DD-RSH-CAM run on rhombohedral AlF3, point defect Ti_{i} finished: d_min(Ti–F), q = +3 = 1.98 Å, d_min(Ti–F), q = +2 = 2.15 Å, d_min(Ti–F), q = +1 = 2.21 Å, d_min(Ti–F), q = 0 = 2.09 Å, d_min(Ti–F), q = -1 = 2.05 Å, d_min(Ti–F), q = -2 = 2.07 Å